{"compound": "Pb4CdSTe4", "space_group": "R3m", "system": "+2.4% shear strain between [11-20] and [1-100]", "method": "PBEsol", "remark": "without LO-TO splitting", "highest-frequency Γ mode without LO–TO splitting [cm-1]": 188}